r²SCAN+rVV10 gives the band of the symmetric Mo-N stretch of N bonded to two C and two Mo (mixed with the motion of the slab's own bonds; one mode per cell) at the reacting site before the step NMe2* + H* → HNMe2 (earlier: HNMe2 dissociates at a bond to H) on pristine Mo(110) slab (1.1 nm² cell) a mean bond distance of the stretching bonds of 2.198 Å, a Cartesian IFC between the bonded atoms in the bond direction of 5.8 eV/Å² and a portion of the band attributable to the stated motion of 44 %.
PBEsol ΔSCF on r²SCAN+rVV10 geometries gives a surface Hf atom (bonded to 6 O, and to F of the adsorbate; 1.0 Å below the adsorbate-free surface's top heavy atom) beside reacted ClF3 (split into ClF (on O) and 2 × F (on Hf)) on bare monoclinic HfO2(001) (coverage 0.95 per nm²) (remark: its lab check passed, but had no case like this; the surface is metastable, as it has a lower form; its calibration, in a metal, may not carry over; other products may be lower; less sure for a transition metal in a compound) a Hf 4f7/2 binding energy (referenced to the vacuum level of the adsorbate-free surface, calibrated to one measured line) of 21.75 eV.
LDA on PBEsol geometries predicts that random substitution of silicon by zinc in nickel monosilicide (Pnma, no. 62) (12.0 per 100 lattice sites, or 24% of the Si sites) (remark: a cell changed shape, which a film might not allow) has a g(E_F), electronic density of states per atom at the Fermi level of 0.29 states/(eV atom).
HISS gives a Si dangling bond (backed by three O) with added F near the interface of SiO2 on Si(001) under 1.5% biaxial tension (3.6 Å into the amorphous SiO2 from interface 2) (remark: one site in one model; the site was built around H, so may be tight; a lower structure may be missing; not checked against measurements) a detachment energy of fluorine as a free atom, with the charge state staying at 0 of 7.08 eV, a dissociation energy to release a free F atom with the Fermi level at the VBM of Si (positive if bound) of 6.91 eV, a binding energy relative to an isolated F atom with the Fermi level at Si midgap (positive = bound) of 7.08 eV and an E_bind (isolated F atom reference, E_F = E_CBM(Si), > 0 if bound) of 7.08 eV.
r2SCAN predicts that an O atom (bonded to 3 In; 3.07 Å from the defect) at an O vacancy (charge 0; the missing O was bonded to 1 In and 2 Ga; nearest metals In at 1.5 Å, Ga at 1.9 Å, In at 3.2 Å, Ga at 3.2 Å and Ga at 3.4 Å) in a-InGaO (In:Ga = 2:1) (remark: not checked against measurements; a learned potential made the glass; includes a lasting rearrangement of the glass; with the core hole its sign may differ) has an O 1s XPS binding energy shift (initial-state approximation) referenced to the mean of all O sites in the defect-free film of -0.31 eV and a change in the atom's initial-state O 1s binding energy on introducing the defect of -0.07 eV.
RPBE ΔSCF on r²SCAN+rVV10 geometries predicts that a surface Co atom (bonded to H and 9 Co, and to Si of the adsorbate; 0.1 Å above the adsorbate-free surface's top heavy atom; one of 6 alike) beside intact adsorbed trisilylamine on pristine cobalt (0001) substrate (coverage 1.19 per nm²) (remark: its lab check passed, but had no case like this; its calibration, in a metal, may not carry over; at best metastable, as a reacted form is lower; about the mean of a spin-split line) has a binding energy of the Co 2p3/2 photoemission line (zero at the Fermi level, calibrated using one measured line) of 778.33 eV.
r²SCAN+rVV10//rev-vdW-DF2 predicts that the reaction Co(iPr-dad)2* → Co(CH3CH(CH3)NCHCNCH(CH3)CH3)(iPr-dad)* + H* on Si-terminated CoSi2(111) precovered with 2.0 N(CH3)2 per nm² (1.49 nm² cell, iPr-dad: 1,4-diisopropyl-1,4-diazabutadiene) (remark: the same calculation in rev-vdW-DF2 missed its lab check on clean surfaces' barriers; the barrier may be too high, as the path starts above the reactants' lowest state) has a barrier height from the adsorbed reactant to the transition state of 1.05 eV and a coverage-induced shift of the transition-state energy from its clean-surface value, both relative to the gas phase of 0.42 eV.
r2SCAN predicts that a Ga atom (with a share of the trapped electrons; neighbours O at 1.95, 2.01, 2.03 and 2.07 Å; nearest metal Ga at 2.54 Å; 1.68 Å from the defect) at an O vacancy (charge 0; the missing O was bonded to 2 Ga; nearest metals Ga at 1.7 Å, Ga at 1.7 Å, Zn at 2.7 Å, Ga at 2.9 Å and Zn at 3.1 Å) in amorphous In-Ga-Zn oxide (In:Ga:Zn = 1:4:1) (remark: not checked against measurements; a learned potential made the glass; with the core hole its sign may differ) has a Ga 1s XPS binding energy shift (initial-state approximation) referenced to the mean of all Ga sites in the defect-free film of 0.24 eV and a change in the atom's initial-state Ga 1s binding energy on introducing the defect of 0.28 eV.
DD-PBE0 on HSE06 geometries predicts that Mg at the B position next to a N-on-B antisite defect (Mg_B–N_B) in h-boron nitride (at the measured lattice, charge +2, spin 1/2, about C1 symmetry, nucleus: B with 3 N at 1.43 to 1.44 Å, 1.43 Å from the atom with the most spin) has an isotropic hyperfine parameter a for ¹¹B of -19.8 MHz, a dipolar hyperfine coupling T of ¹¹B (A∥ = a_iso + 2T) of 4.06 MHz, a ¹¹B quadrupolar coupling constant C_Q of 3.75 MHz and a net spin within the atom's Voronoi cell of -0.002 electrons.
r²SCAN-D4/SMD//B3LYP-D4 predicts that Si–N bond cleavage in SiF3-N(CH3)SiH3 (a cluster model of SiCN) by HF together with H3O⁺ in aqueous solution (3 further explicit waters, etchant at 1 mol/L, its parts already together, associative path) (remark: this method missed its lab check; in ωB97M-V/SMD it lies below a neighboring minimum, so is no barrier from that side) has a ΔG of TS2 vs. separated reactants (H transfer, 25 °C) of 20.4 kJ/mol.
r2SCAN predicts that an O atom (bonded to 3 Ga; to 3 Ga and 1 Zn without the defect; 2.09 Å from the defect) at an O vacancy (charge +2; the missing O was bonded to 3 Ga; nearest metals Ga at 1.8 Å, Ga at 2.4 Å, Ga at 2.6 Å, Ga at 2.9 Å and Ga at 3.3 Å) in a-GaZnO (Ga:Zn = 5:1) (remark: not checked against measurements; a learned potential made the glass; includes a lasting rearrangement of the glass; without the cell's charged background, about 0.2 eV higher per unit of positive charge; with the core hole its sign may differ) has an O 1s XPS binding energy shift (initial-state approximation) referenced to the mean of all O sites in the defect-free film of 0.28 eV and a change in the atom's initial-state O 1s binding energy on introducing the defect of 0.40 eV.
rev-vdW-DF2 on r²SCAN+rVV10 geometries predicts that one N atom on free-standing monolayer h-BN with a four-atom hole (one N and its three neighbours) whose 6 rim atoms each carry one H (remark: barely checked against measurements; a lower state that displaces an atom of the sheet isn't counted) has an energy released on binding the free atom at its most stable site of 1.99 eV, an adsorption energy referenced to ½ N2, at the deepest site of 3.13 eV and a ΔE vs a pristine-sheet adatom (deepest site) of -1.47 eV.
transition-state theory with Eckart tunneling on PW6B95-D3(BJ)//ωB97X-D3(BJ) predicts that the gas-phase abstraction Cu(P(CH3)3)(acac) + NH2 → Cu(P(CH2)(CH3)2)(acac) + NH3 (acac: acetylacetonate) (remark: not checked against measurements; overstated, as the saddle lies below the reactants) has a log10 of the high-pressure-limit rate constant (cm³ molecule⁻¹ s⁻¹) at 100 °C of -11.7, a log10 of the high-pressure-limit rate constant (cm³ molecule⁻¹ s⁻¹) at 200 °C of -12.3, a log10 of the high-pressure-limit rate constant (cm³ molecule⁻¹ s⁻¹) at 300 °C of -12.6 and a log10 of the high-pressure-limit rate constant (cm³ molecule⁻¹ s⁻¹) at 400 °C of -12.9.
optB88-vdW//rev-vdW-DF2 predicts that Ir(CH2CHCH)* on Ir(100) (remark: the same calculation in rev-vdW-DF2 missed its lab check) has a ΔE_f (vs. Ir(s), CH4(g), H2(g)) of 2.44 eV.
ωB97M-V//r²SCAN+rVV10 predicts that the reaction Sc* + F* + Htfac(g) → Sc(tfac)* + HF(g) (tfac = trifluoroacetylacetonate) at a top Sc atom (originally bonded to 5 F) on five-coordinate site of ScF3(100) (1.62 nm² cell) (remark: not checked against measurements; includes a rearrangement of the surface) has a reaction energy of ligand uptake of -1.20 eV.
transition-state theory with Eckart tunneling on ωB97M-V//ωB97X-D3(BJ) predicts that the gas-phase formation of Si(CH3)(OH)3 and CH4 from Si(CH3)2(OH)2 and H2O by protonolysis (remark: this method missed its lab check on rates) has a log10 of the high-pressure-limit rate constant (cm³ molecule⁻¹ s⁻¹) at 100 °C of -37.7, a log10 of the high-pressure-limit rate constant (cm³ molecule⁻¹ s⁻¹) at 200 °C of -32.9, a log10 of the high-pressure-limit rate constant (cm³ molecule⁻¹ s⁻¹) at 300 °C of -29.7 and a log10 of the high-pressure-limit rate constant (cm³ molecule⁻¹ s⁻¹) at 400 °C of -27.5.
PBEsol + SOC + Landauer transport predicts that C at the grain boundary of a Σ3 (110) twist bicrystal of bcc W (interstitial, 4.69 solute atoms per nm²) (remark: the same calculation in r2SCAN missed its lab check on pure metals' clean boundaries; the functionals differ widely on the added resistance; may not be converged) has an increase in resistance-area product over the clean boundary of -0.090 fΩ m², a Sharvin-corrected specific resistance of 1.56 fΩ m², a mean electron reflectivity of 53.9 % and a Landauer conductance per unit cross-sectional area of 0.3458 ×10¹⁵ S/m².
RPBE on r²SCAN geometries gives Li_i diffusion in Ti2CN (I4_1/amd, no. 141) (an ordered alloy) (remark: not checked against measurements) a migration energy along [100] of 1.35 eV, a migration barrier in all three dimensions of 1.43 eV and a formation energy of the highest transition state for Li migration, referenced to bulk Li of 5.32 eV.
PBEsol gives the band of the O-H stretch of weakly hydrogen-bonded OH bonded to Si and Y (one mode per cell) at the reacting site after the step Y-O-H* + HfCl4 → Y-O-HfCl3* + HCl (earlier: YCp3 binds at O-H and loses Cp as CpH, then H2O replaces the grafted group's Cp with OH, releasing CpH (twice)) on α-cristobalite SiO2(101) with a single-silanol density of 4.9 nm⁻² (1.6 nm² cell) (remark: such values missed their lab check in r2SCAN+rVV10; another conformer than in r2SCAN+rVV10; one OH had gained or lost an atom beforehand, which the equation doesn't show; the product may have lower forms) a harmonic wavenumber of 3338 cm⁻¹.
PBEsol on rescaled r²SCAN geometries predicts that a S interstitial (S_i) in titanium disilicide (Fddd, no. 70) (another low site, S takes a site of Si and pushes that atom out, S next to 5 Ti and 6 Si, host Si displaced off the lattice sites, 0.04 Å from the nearest ideal Si site) (remark: not checked against measurements; the lowest interstitial has a host atom off its site, which may take a high barrier to reach) has an energy relative to the most stable r2SCAN site (S with 5 Ti and 4 Si neighbors, host Si displaced off the lattice sites) excluding zero-point energy of 0.05 eV.
r2SCAN predicts that a Ga atom (bonded to 4 O; 3.22 Å from the defect) at an O vacancy holding one H (charge +1; as H on metal; the missing O was bonded to 1 In and 2 Ga; nearest metals Ga at 1.6 Å, In at 2.3 Å, Ga at 2.7 Å, Ga at 2.9 Å and Ga at 3.2 Å) in a-InGaO (In:Ga = 1:5) (remark: not checked against measurements; a learned potential made the glass; includes a lasting rearrangement of the glass; without the cell's charged background, about 0.2 eV higher per unit of positive charge; with the core hole its sign may differ) has a Ga 1s XPS binding energy shift (initial-state approximation) referenced to the mean of all Ga sites in the defect-free film of 0.56 eV and a change in the atom's initial-state Ga 1s binding energy on introducing the defect of 0.42 eV.
RPBE on r²SCAN geometries gives Mo diffusing by the vacancy mechanism in rhodium aluminide (Pm-3m, no. 221) (on Al's site, paired with a vacancy of Al) (remark: not checked against measurements) a vacancy–solute binding energy, positive for attraction of 0.04 eV.
r²SCAN ΔSCF predicts that Be at the In position next to Si at the In position (Be_In–Si_In) in zinc-blende indium phosphide (charge 0, atom: Be with 4 P at 2.22 to 2.37 Å, part of the defect) (remark: such values missed their lab check, which had only other elements; one k-point can split like atoms by about 0.3 eV) has a Be 1s core-level binding energy shift relative to substitutional Be on the In site in charge state -1 of 0.42 eV.
r2SCAN gives an O atom (bonded to 2 In and 1 Zn; to 3 In and 1 Zn without the defect; 2.70 Å from the defect) at an O vacancy (charge +2; the missing O was bonded to 2 In and 2 Zn; nearest metals Zn at 2.1 Å, In at 2.2 Å, In at 2.3 Å, Zn at 2.4 Å and Zn at 3.2 Å) in non-crystalline In–Ga–Zn oxide with [In]:[Ga]:[Zn] = 5:1:6 (remark: such values missed their lab check; a learned potential made the glass) a C_Q(¹⁷O) of 4.32 MHz and an EFG tensor asymmetry of 0.34.
r²SCAN+rVV10 predicts that the reaction Sr-O + H2 → Sr-H + H-O of one molecule with one Sr-O bond in a-SrTiO3 (at one 2.59 Å bond picked as typical, with the attacked Sr bonded to 7 O, and the leaving O to 1 Ti and 3 Sr at angles of 89°, 97° and 110° to the bond, at the transition state) (remark: a learned potential made the glass; other bonds change too; reducing the cations instead may be far more favourable; the attacked bond doesn't fully break) has a Bader charge on Sr at the site of attack of 1.62 e, a Bader charge of the leaving oxygen of -1.29 e, a Bader charge q of the attacking H from the incoming molecule of -0.52 e and a Bader charge on the transferred H atom of 0.46 e.
LDA gives an antiparallel bilayer of GaSe-type AlSe on SnS2 sliding from AbC AccA to AbC BaaB stacking (sites lettered from the bottom, anions in capitals, strained to a common lattice) (remark: not checked against measurements) a maximum restoring shear stress on sliding out of AbC AccA stacking of 381 MPa.
r2SCAN gives Ar trapped at a vacancy in Ru (P63/mmc) (Ar next to 12 Ru, including the vacancy's formation, Ar taken from Ar gas) (remark: not checked against measurements) an energy of solution ΔE_sol (ZPE not included) of 8.88 eV and a heat of solution with zero-point correction of 8.90 eV.
LDA predicts that polar orthorhombic (Pca21) Hf0.5Zr0.5O2 with Ba on 3.12% of the cation sites and compensating vacancies on 1.56% of the O sites ((001) film at +2% biaxial strain, one quasi-random Zr16Hf15BaO63 cell, uniform polarization reversal through the tetragonal structure) (remark: not checked against measurements; the tetragonal structure is no minimum here, so the path may pass by others) has a barrier height for polarization switching of 54.2 meV per formula unit, an energy of the switched state referenced to the as-built state, dopants staying on the same sites of 38.6 meV per formula unit and a ½ΔP on switching, c-axis component of 45.1 μC/cm2.
HSE06 on r²SCAN geometries predicts that an In atom (bonded to 6 O at 2.07 to 2.33 Å) in a-InGaO (In:Ga = 1:1) (defect-free, quenched sample 7) (remark: such values missed their lab check, which had only other elements; a learned potential made the glass) has a ¹¹⁵In quadrupolar coupling constant C_Q of 139 MHz.
r2SCAN predicts that Ta_i diffusion in hafnium carbide (Fm-3m, no. 225) has a net Bader charge of the Ta atom in the transition state of 1.25 e, a μ(Ta) at the transition state of 0 Bohr magnetons, a saddle-point relaxation volume of 29.4 Å3, a nearest tantalum-carbon distance at the transition state of 1.98 Å and a nearest tantalum-hafnium distance at the transition state of 2.29 Å.
HSE06 on r²SCAN geometries gives an O atom (bonded to 1 In, 1 Ga and 1 Zn at 1.83 to 2.12 Å) in non-crystalline In–Ga–Zn oxide with [In]:[Ga]:[Zn] = 3:2:1 (defect-free, quenched sample 4) (remark: such values missed their lab check; a learned potential made the glass) a C_Q(¹⁷O) of 6.16 MHz.
r²SCAN+rVV10 on rev-vdW-DF2 geometries gives an ordered monolayer of the aminosilane C12H29NSi (O-H* + R-SiMe2(NMe2) → O-SiMe2R* + HNMe2, R = octyl) on Si(111), with one OH on each top Si atom (remark: this kind of calculation missed its lab check; at one density or more, includes a rearrangement of the surface) a most favourable monolayer density in terms of energy per molecule (of 2.23, 2.61 and 3.13) of 2.61 molecules/nm².